[DFT (PBEsol)] Fe3Pd (110) surface (space group #225), film thickness 4.1 Å: mean nearest-neighbour (NN) spacing = 2.424 Å, film thickness (nucleus to nucleus) = 2.238 Å, shortest nearest-neighbor distance = 2.391 Å
[DFT (PBE)] MnNbP (010) surface (space group #62), film thickness 7.2 Å: mean nearest-neighbour (NN) spacing = 2.394 Å, film thickness (nucleus to nucleus) = 5.586 Å, shortest nearest-neighbor distance = 2.275 Å
[DFT (PBEsol)] zinc blende BiGa (110) surface (space group #216), film thickness 6.7 Å: mean nearest-neighbour (NN) spacing = 2.736 Å, film thickness (nucleus to nucleus) = 5.004 Å, shortest nearest-neighbor distance = 2.732 Å
[DFT (PBEsol)] CrNaS2 (11-20) surface (space group #164), film thickness 7.0 Å: mean nearest-neighbour (NN) spacing = 2.404 Å, film thickness (nucleus to nucleus) = 5.385 Å, shortest nearest-neighbor distance = 2.249 Å
[rev-vdW-DF2] GeSb2Se2Te2 (space group R3m), sheet, 1 layer: mean nearest-neighbour (NN) spacing = 2.868 Å, thickness between the outermost atoms = 10.97 Å, unit-cell edge length a = 4.112 Å
[DFT (PBE)] HfTiSi2 (space group P21/m), (010) surface, 3.7 Å film: mean nearest-neighbour (NN) spacing = 2.547 Å, film thickness (nucleus to nucleus) = 2.152 Å, shortest nearest-neighbor distance = 2.421 Å
[PBE+D3(BJ)] PtSe3TeZr (space group #8), two-dimensional crystal, layer count 1: mean nearest-neighbour (NN) spacing = 2.586 Å, thickness between the outermost atoms = 3.538 Å, unit-cell edge length a = 3.734 Å, cell length b = 6.202 Å
[DFT (PBEsol)] Co3Mn (111) surface (space group #221), film thickness 7.9 Å (remark: doubtful): mean nearest-neighbour (NN) spacing = 2.338 Å, film thickness (nucleus to nucleus) = 5.854 Å, shortest nearest-neighbor distance = 2.292 Å
[DFT (PBE)] MoNb (010) surface (space group #65), film thickness 9.1 Å: mean nearest-neighbour (NN) spacing = 2.721 Å, film thickness (nucleus to nucleus) = 6.881 Å, shortest nearest-neighbor distance = 2.660 Å
[rev-vdW-DF2] Ge2Si (space group #139), two-dimensional crystal, 3-layer: mean nearest-neighbour (NN) spacing = 2.711 Å, thickness between the outermost atoms = 13.64 Å, mean interlayer d-spacing = 5.361 Å
[DFT (PBEsol)] GeNiPtSi (100) surface (space group #31), film thickness 7.0 Å: mean nearest-neighbour (NN) spacing = 2.329 Å, film thickness (nucleus to nucleus) = 5.621 Å, shortest nearest-neighbor distance = 2.221 Å
[DFT (PBEsol)] InKS2 (110) surface (space group #122), film thickness 10.1 Å: mean nearest-neighbour (NN) spacing = 2.581 Å, film thickness (nucleus to nucleus) = 8.704 Å, shortest nearest-neighbor distance = 2.314 Å
[DFT (PBE)] Si2Zr3 (100) surface (space group #127), film thickness 10.7 Å: mean nearest-neighbour (NN) spacing = 2.635 Å, film thickness (nucleus to nucleus) = 9.290 Å, shortest nearest-neighbor distance = 2.419 Å
[DFT (PBEsol)] CuPt-ordered InAs0.5Sb0.5 (11-20) surface (space group #160), film thickness 8.9 Å: mean nearest-neighbour (NN) spacing = 2.675 Å, film thickness (nucleus to nucleus) = 7.665 Å, shortest nearest-neighbor distance = 2.623 Å
[DFT (PBE)] AlCuTa2 (110) surface (space group #47), film thickness 7.0 Å: mean nearest-neighbour (NN) spacing = 2.771 Å, film thickness (nucleus to nucleus) = 4.970 Å, shortest nearest-neighbor distance = 2.750 Å
[DFT (r2SCAN)] ordered WSi1.5Ge0.5 (010) surface (space group #38), film thickness 4.6 Å: mean nearest-neighbour (NN) spacing = 2.536 Å, film thickness (nucleus to nucleus) = 3.081 Å, shortest nearest-neighbor distance = 2.482 Å
[DFT (PBEsol)] C5HfNb2Ta2 (010) surface (space group #8), film thickness 6.7 Å: mean nearest-neighbour (NN) spacing = 2.156 Å, film thickness (nucleus to nucleus) = 4.594 Å, shortest nearest-neighbor distance = 2.075 Å
[PBE+D3(BJ)] 1T-HfSe2, two-dimensional crystal, 4-layer: mean nearest-neighbour (NN) spacing = 2.668 Å, thickness between the outermost atoms = 21.41 Å, mean interlayer d-spacing = 6.080 Å
[r2SCAN+D3(BJ)] ordered W0.5Mo0.5Te2 (space group #31), two-dimensional crystal, 2-layer: mean nearest-neighbour (NN) spacing = 2.738 Å, thickness between the outermost atoms = 11.27 Å, mean interlayer d-spacing = 7.139 Å
[DFT (PBE)] VCoCuAl (space group P4mm), (110) surface, 7.8 Å film: mean nearest-neighbour (NN) spacing = 2.396 Å, film thickness (nucleus to nucleus) = 6.286 Å, shortest nearest-neighbor distance = 2.276 Å
[PBE+D3(BJ)] 1T-PtSSe, two-dimensional crystal, 2-layer: mean nearest-neighbour (NN) spacing = 2.448 Å, thickness between the outermost atoms = 7.413 Å, mean interlayer d-spacing = 4.859 Å
[PBE+D3(BJ)] HfSn3S4Se4 (space group Pm), sheet, 1 layer: mean nearest-neighbour (NN) spacing = 2.619 Å, thickness between the outermost atoms = 3.344 Å, unit-cell edge length a = 3.727 Å, cell length b = 12.95 Å
[DFT (PBEsol)] α-O2Te (001) surface, film thickness 9.3 Å: mean nearest-neighbour (NN) spacing = 1.894 Å, film thickness (nucleus to nucleus) = 7.391 Å, shortest nearest-neighbor distance = 1.856 Å
[rev-vdW-DF2] SnZnSSe (space group R3m), sheet, 1 layer: mean nearest-neighbour (NN) spacing = 2.500 Å, thickness between the outermost atoms = 4.912 Å, unit-cell edge length a = 3.889 Å